DFT results

Compound	Space group	System	Functional	Remark	Result
FeGa3	P42/mnm	(001) surface, 6.6 Å film	GGA-PBE	doubtful	surface energy per unit area 1.67 J m-2
EuS	#225	(001) facet, 11.4 Å slab	GGA-PBEsol	doubtful	density of electronic states g(E) within roughly 0.2 eV on either side of the Fermi level 0.869 states/eV per atom; spin polarization near the Fermi level 81.98 %
LiSrSb	Pnma	Si substituting for Sb, 1 in 8	r²SCAN	-	unit-cell parameter a 8.000 angstrom; cell length b 4.826 angstrom; lattice constant c 8.438 angstrom; doped-site bond distance d<sub>avg</sub>, averaged over the 10 nearest neighbours 3.182 angstrom; relative change in volume per atom -1.659 %
TaNb<sub>5</sub>N<sub>6</sub>	#155	-	r²SCAN	-	formation enthalpy -1.38 eV per atom
Li<sub>2</sub>AuNiO<sub>4</sub>	#119	(100) facet, 6.5 Å slab	GGA-PBE	-	mean NN distance 1.986 angstrom; distance between the top and bottom atomic planes of the slab 4.647 angstrom; minimum interatomic distance 1.853 angstrom
GaAl<sub>5</sub>PAs<sub>5</sub>	#156	neutral phosphorus antisite on the aluminum site (site 2 of 5), 36 atoms per supercell	LDA	-	density of electronic states g(E) within roughly 0.4 eV on either side of the Fermi level 0.303 states/eV per atom
CoPtSi<sub>2</sub>	#26	(010) facet, 17.7 Å slab	GGA-PBEsol	-	surface energy per unit area 2.34 J m-2
BiSbSeTe<sub>2</sub>	#10	2D sheet, 2-layer	PBE+D3(BJ)	-	mean NN distance 2.996 angstrom; vertical distance between the top and bottom atoms 17.09 angstrom; mean spacing of neighbouring layers 9.897 angstrom
NiAs-type NiTe	-	(10-10) facet, 13.8 Å slab	GGA-PBEsol	-	mean NN distance 2.586 angstrom; minimum interatomic distance 2.529 angstrom
AgCu<sub>5</sub>Sn<sub>2</sub>	#38	lithium substituting for copper (site 1 of 3), 1 of 20 replaced	GGA-PBEsol	-	density of electronic states g(E) within roughly 0.4 eV on either side of the Fermi level 0.260 states/eV per atom
ordered Sn0.5Ge0.5TiO4	Pmmm	-	GGA-PBEsol	-	density ρ 5.418 g cm⁻³; mean NN distance 1.946 angstrom; unit-cell parameter a 2.983 angstrom; cell length b 6.526 angstrom; lattice constant c 6.536 angstrom; avg. distance from Ge to its 6 NNs 1.932 angstrom
ZnTe	-	(10-10)-oriented film, around 7 angstroms thick, outermost tellurium swapped out for selenium	r²SCAN	-	ionization potential (IP) 5.93 eV
PtPdSe<sub>2</sub>S<sub>2</sub>	#2	-	LDA	doubtful: it includes the strain energy of another functional's geometry	formation enthalpy -0.32 eV per atom
ZnSnN2	R3m	(11-20) surface, 6.8 Å film	GGA-PBE	-	surface energy per unit area 1.16 J m-2
Ag2Mg4Ga2Se7S	Pm	-	r²SCAN	-	density ρ 4.282 g cm⁻³; mean NN distance 2.443 angstrom; unit-cell parameter a 6.759 angstrom; cell length b 8.401 angstrom; lattice constant c 7.083 angstrom; angle β between the conventional lattice vectors a and c 90.26 degrees
Sn<sub>2</sub>S<sub>3</sub>Se	#166	antimony substituting for tin (next to 6 S), Sb doping level: 6.25%	r²SCAN	-	unit-cell parameter a 7.519 angstrom; lattice constant c 18.02 angstrom